Computed values

RPBE//r2SCAN+rVV10 gives a rearranged form of amorphous Al2O3 with OH, after adsorbing 5.4 HF per nm² (1.11 nm² cell) (remark: a rebuilt layer, which a real surface needn't reach; one patch of a glass that a learned potential made) a ΔV_vac relative to the unmodified surface, referenced to the bulk-like potential in the slab interior of 0.49 eV. r2SCAN+rVV10 gives AlN(0001), with NH2 on three in four of the top Al atoms and NH3 on the rest, after replacing 1.0 NH2 per nm² by F (1.00 nm² cell) (remark: the polar slab has an unscreened field) a ΔV_vac relative to the unmodified surface, referenced to the bulk-like potential in the slab interior of 0.37 eV. r2SCAN+rVV10 gives F-covered Si(100) at 1.7 F atoms/nm², starting from the clean p(2×2) buckled-dimer surface (A = 1.18 nm² per surface cell) (remark: this method missed its lab check on level shifts) a ΔV_vac relative to the unmodified surface, referenced to the bulk-like potential in the slab interior of 0.30 eV. rev-vdW-DF2//r2SCAN+rVV10 predicts that hydroxylated β-Ga2O3(010), with 5.8 terminal OH and 5.8 bridging OH per nm², after replacing 11.6 OH per nm² by Br (1.37 nm² cell) (remark: a rebuilt layer, which a real surface needn't reach) has a ΔV_vac relative to the unmodified surface, referenced to the bulk-like potential in the slab interior of 1.41 eV. RPBE//r2SCAN+rVV10 predicts that initially bare bixbyite In2O3(111), after adsorbing 6.8 HF per nm² (1.78 nm² cell) (remark: a rebuilt layer, which a real surface needn't reach) has a ΔV_vac relative to the unmodified surface, referenced to the bulk-like potential in the slab interior of 0.08 eV. HSE06//r2SCAN+rVV10 predicts that OH-terminated α-quartz SiO₂(0001) (9.7 geminal OH per nm²) after uptake of 5.6 HCl per nm² (A = 1.44 nm² per surface cell) has a ΔV_vac relative to the unmodified surface, referenced to the bulk-like potential in the slab interior of 0.48 eV. rev-vdW-DF2//r2SCAN+rVV10 predicts that the initially bare (1̄11) surface of monoclinic HfO₂ with sulfur replacing 3.1 oxygen atoms per square nanometer (A = 1.31 nm² per surface cell) has a ΔV_vac relative to the unmodified surface, referenced to the bulk-like potential in the slab interior of 0.82 eV. r2SCAN+rVV10 gives OH-terminated MgO(111) (initial bridging hydroxyl density 13.1 nm⁻²) with 1.1 OH/nm² exchanged for Cl (A = 0.92 nm² per surface cell) a ΔV_vac relative to the unmodified surface, referenced to the bulk-like potential in the slab interior of 0.94 eV. HSE06//r2SCAN+rVV10 gives 4H-SiC(0001), with one OH on each top Si atom, after replacing 1.0 OH per nm² by F (0.98 nm² cell) (remark: on the hexagonally stacked one of this polytype's two terraces; r2SCAN+rVV10 missed its lab check on level shifts; the starting surface has a lower form) a ΔV_vac relative to the unmodified surface, referenced to the bulk-like potential in the slab interior of 0.12 eV. rev-vdW-DF2//r2SCAN+rVV10 gives a rearranged form of fluorinated wurtzite ZnO(10-10), with F, after adsorbing 6.0 HF per nm² (1.34 nm² cell) (remark: a rebuilt layer, which a real surface needn't reach) a ΔV_vac relative to the unmodified surface, referenced to the bulk-like potential in the slab interior of -0.43 eV. rev-vdW-DF2//r2SCAN+rVV10 predicts that Br-substituted hydroxylated hexagonal La₂O₃(0001) (rearranged OH termination, 0.8 OH replaced per nm²) (A = 1.20 nm² per surface cell) has a ΔV_vac relative to the unmodified surface, referenced to the bulk-like potential in the slab interior of 0.38 eV. RPBE//r2SCAN+rVV10 gives hydroxylated monoclinic ZrO₂ (1̄11) slab, 4.5 bridging OH per nm², 0.8 OH per nm² replaced by Cl (A = 1.33 nm² per surface cell) a ΔV_vac relative to the unmodified surface, referenced to the bulk-like potential in the slab interior of 0.31 eV. rev-vdW-DF2//r2SCAN+rVV10 gives initially bare amorphous InGaZnO4, after replacing 7.7 O per nm² by 2 F each (1.16 nm² cell) (remark: a rebuilt layer, which a real surface needn't reach; one patch of a glass that a learned potential made) a ΔV_vac relative to the unmodified surface, referenced to the bulk-like potential in the slab interior of 1.20 eV. RPBE//r2SCAN+rVV10 gives HCl-adsorbed bixbyite Y₂O₃(111) (4.6 HCl/nm², initially bare) (A = 1.94 nm² per surface cell) (remark: a rebuilt layer, which a real surface needn't reach) a ΔV_vac relative to the unmodified surface, referenced to the bulk-like potential in the slab interior of 0.80 eV. RPBE//r2SCAN+rVV10 predicts that (0001)-oriented GaN with OH (θ = 0.75) and H₂O (θ = 0.25) preadsorbed on separate top Ga atoms, plus HF adsorbed at an areal density of 1.0 × 10¹⁴ cm⁻² (A = 1.05 nm² per surface cell) (remark: the polar slab has an unscreened field; the starting surface has a lower form) has a ΔV_vac relative to the unmodified surface, referenced to the bulk-like potential in the slab interior of 0.10 eV. RPBE//r2SCAN+rVV10 gives the (101̄0) face of beta-Si₃N₄, initially pristine, after chlorine adsorption to a coverage of 6.0 atoms per nm² (A = 1.32 nm² per surface cell) (remark: a rebuilt layer, which a real surface needn't reach) a ΔV_vac relative to the unmodified surface, referenced to the bulk-like potential in the slab interior of 0.13 eV. RPBE//r2SCAN+rVV10 gives Si0.5Ge0.5(100)-(2×1), with one H on each dimer atom, after adsorbing 2.4 HCl per nm² (1.23 nm² cell) (remark: a rebuilt layer, which a real surface needn't reach; one random arrangement of the alloy; r2SCAN+rVV10 missed its lab check on level shifts) a ΔV_vac relative to the unmodified surface, referenced to the bulk-like potential in the slab interior of 0.31 eV. r2SCAN+rVV10 gives 2D MoS₂ (one monolayer thick) after uptake of 2.9 O atoms per nm² (A = 1.40 nm² per surface cell) (remark: this coverage is unstable against its neighbours, or a lower structure was missed) a ΔV_vac relative to the unmodified surface, referenced to the bulk-like potential in the slab interior of 1.03 eV. RPBE//r2SCAN+rVV10 gives Br-covered Ge(100) at 3.1 Br atoms/nm², starting from the clean p(2×2) buckled-dimer surface (A = 1.28 nm² per surface cell) (remark: r2SCAN+rVV10 missed its lab check on level shifts) a ΔV_vac relative to the unmodified surface, referenced to the bulk-like potential in the slab interior of 0.75 eV. r2SCAN+rVV10 gives TiO₂(101) (anatase, initially bare) after HF adsorption to a surface coverage of 2.6 per square nanometer (A = 1.16 nm² per surface cell) a ΔV_vac relative to the unmodified surface, referenced to the bulk-like potential in the slab interior of 0.07 eV. HSE06//r2SCAN+rVV10 predicts that pristine rutile SnO₂(110) after adsorption of 7.0 HCl/nm² (A = 1.29 nm² per surface cell) (remark: a rebuilt layer, which a real surface needn't reach; sensitive to the slab's thickness) has a ΔV_vac relative to the unmodified surface, referenced to the bulk-like potential in the slab interior of 0.36 eV.